rev-vdW-DF2 run on O adsorbed on free-standing single-layer TiS3 (remark: the same atoms are lower as another defect; not checked against measurements) finished: formation energy when neutral (from O2 gas) = -0.45 eV
r²SCAN+rVV10//rev-vdW-DF2 run on dissociation of adsorbed CH3C(O)CHCHCHCHCH into adsorbed CH2C(O)CHCHCHCHCH and H on Mo(110) (remark: the same calculation in rev-vdW-DF2 missed its lab check) finished: activation barrier from the adsorbed reactant = 0.78 eV
r²SCAN+rVV10//rev-vdW-DF2 run on Al(hfac)(CH3)2 adsorbed on Al-terminated θ-CuAl2(001), hfac: hexafluoroacetylacetonate (remark: the same calculation in rev-vdW-DF2 missed its lab check on binding energies) finished: harmonic free energy of adsorption at 10 Pa (200 °C) = -1.03 eV, harmonic free energy of adsorption at 10 Pa (300 °C) = -0.70 eV, harmonic free energy of adsorption at 10 Pa (400 °C) = -0.38 eV
DFT-r2SCAN run on a-InGaZnO4 (cooling rate 270 K/ps), Ga atom (bonded to 5 O; 3.64 Å from the defect) at an O vacancy holding two H (charge +2; as one H on metal and a hydroxyl; the missing O was bonded to 2 Ga and 1 Zn; nearest metals Ga at 1.8 Å, Zn at 1.9 Å, Ga at 2.4 Å, In at 2.8 Å and Zn at 3.6 Å) (remark: not checked against measurements; a learned potential made the glass; includes a lasting rearrangement of the glass; without the cell's charged background, about 0.2 eV higher per unit of positive charge; with the core hole its sign may differ) finished: initial-state Ga 1s binding-energy shift (relative to its element's mean in the defect-free film) = -0.02 eV, initial-state Ga 1s binding-energy shift (relative to the same atom without the defect) = 0.05 eV
PBEsol ΔSCF on r²SCAN+rVV10 geometries run on HfO2(-111) (monoclinic, hydroxylated, 2.3 terminal OH nm⁻² + 2.3 bridging OH nm⁻²), surface Hf atom (bonded to 6 O, and to N of the adsorbate; 1.5 Å below the adsorbate-free surface's top heavy atom) beside the adsorbed product of the step O-Hf(NEt2)3* + H2O → O-Hf(NEt2)2(OH)* + HNEt2 (earlier: Hf(NEt2)4 binds at O-H and loses NEt2 as HNEt2), adsorption density 0.76 nm⁻² (remark: its lab check passed, but had no case like this; the product may have lower forms; less sure for a transition metal in a compound) finished: core-level Hf 4f7/2 binding-energy shift (relative to the substrate's own line) = 0.08 eV
LAK run on orthorhombic LuNiGa (No. 62), r2SCAN-optimized geometry with lattice parameters b < a < c finished: ballistic conductance per area (across the (111) plane) = 0.557 ×10¹⁵ S/m²
LAK on r²SCAN geometries run on amorphous In-Ga-Zn-O (In:Ga:Zn = 1:1:2), In atom (bonded to 6 O; 3.52 Å from the defect) at an O vacancy holding one H (charge -1; as H on metal; the missing O was bonded to 2 In and 2 Zn; nearest metals Zn at 1.6 Å, In at 1.9 Å, Zn at 2.3 Å, In at 2.8 Å and Zn at 3.5 Å) (remark: such values missed their lab check, which had only other elements; a learned potential made the glass; metals trap two of the electrons, and in HSE06 such forms are almost never as stable as charge +1; the sign means little, as η is near 1) finished: quadrupole coupling C_Q of ¹¹⁵In = 171 MHz
DFT-PBEsol run on wurtzite-structure GaN containing 12.5 at.% zinc and 4.17 at.% molybdenum relative to total cations, fully relaxed, single Ga40Zn6Mo2N48 SQS (remark: not checked against measurements; the gap is narrow, which makes responses unsure) finished: static permittivity perpendicular to c (at fixed strain) = 12.07, static permittivity along c (at fixed strain) = 14.29
r²SCAN ΔSCF run on bixbyite In2O3, O_i defect, charge +2, atom: O with 2 O at 1.44 to 1.46 Å and 1 In at 2.40 Å, part of the defect (remark: such values missed their lab check) finished: initial-state part of the O 1s shift (relative to the perfect crystal) = 5.57 eV
transition-state theory on HSE06-D3(BJ)//r²SCAN+rVV10 run on amorphous SiO2 surface bearing 4.1 OH groups per nm², reaction [CH3O3S]* + Ru(tmm)(CO)3 → [CH3O3S]Ru(tmm)(CO)2* + CO (Ru(tmm)(CO)3 = tricarbonyl(trimethylenemethane)ruthenium) at a full inhibitor layer of methanesulfonic acid (bound by MeSO3H + OH* → CH3SO3* + H2O; 3.4 per nm²), at a gas pressure of 10 Pa, in a 1.45 nm² simulation cell (remark: not checked against measurements; from a constrained structure, not a true saddle; one patch of a glass that a learned potential made; the slab has a lower form; with estimated vibrations) finished: log10 of the net rate per site in s⁻¹, ignoring competing reactions (150 °C) = -23.3, log10 of the net rate per site in s⁻¹, ignoring competing reactions (250 °C) = -19.2, log10 of the net rate per site in s⁻¹, ignoring competing reactions (350 °C) = -16.4
transition-state theory on ωB97M-V//PBE0-D3(BJ) run on gas-phase reaction B(OiPr)3 + H2O → B(OH)(OiPr)2 + iPrOH (remark: not checked against measurements; the barrier from the reactants' complex may be much higher) finished: log10 of the rate per molecule in s⁻¹ under 100 Pa of the co-reactant (200 °C) = -7.9, log10 of the rate per molecule in s⁻¹ under 100 Pa of the co-reactant (300 °C) = -6.1, log10 of the rate per molecule in s⁻¹ under 100 Pa of the co-reactant (400 °C) = -4.8
DFT-r2SCAN run on amorphous In-Ga-Zn-O (In:Ga:Zn = 1:4:1), Ga atom (bonded to 4 O at 1.82 to 1.90 Å) (the highest in coupling of 3 such), no defects, quench #1 (remark: such values missed their lab check; a learned potential made the glass) finished: quadrupole coupling C_Q of ⁷¹Ga = 13.4 MHz, field-gradient asymmetry η = 0.88